Within G0W0@ωB97X-D3(BJ)//ωB97X-D3(BJ), gaseous Hdmpd (name: 2,4-dimethyl-1,3-pentadiene) is found to have a binding energy of occupied level 7 (counted from the highest, with levels of like energy grouped) of 14.2 eV, a binding energy of occupied level 8 (counted from the highest, with levels of like energy grouped) of 14.5 eV, a binding energy of occupied level 9 (counted from the highest, with levels of like energy grouped) of 15.0 eV, a binding energy of occupied level 10 (counted from the highest, with levels of like energy grouped) of 15.7 eV, a binding energy of occupied level 11 (counted from the highest, with levels of like energy grouped) of 16.9 eV and a binding energy of occupied level 12 (counted from the highest, with levels of like energy grouped) of 18.6 eV.
Within G0W0@ωB97X-D3(BJ)//ωB97X-D3(BJ), gaseous BCl(NMe2)2 (name: chlorobis(dimethylamino)borane) is found to have a binding energy of occupied level 7 (counted from the highest, with levels of like energy grouped) of 13.5 eV, a binding energy of occupied level 8 (counted from the highest, with levels of like energy grouped) of 14.1 eV, a binding energy of occupied level 9 (counted from the highest, with levels of like energy grouped) of 14.3 eV, a binding energy of occupied level 10 (counted from the highest, with levels of like energy grouped) of 15.0 eV, a binding energy of occupied level 11 (counted from the highest, with levels of like energy grouped) of 15.6 eV and a binding energy of occupied level 12 (counted from the highest, with levels of like energy grouped) of 15.9 eV.